{"formula": "Mg₂LaSmCu₄", "sg": "P6̄m2", "case": "-0.5% uniaxial deformation along [0001]", "xc": "PBEsol+SOC", "magnetic moment [μ_B/atom]": 0.7}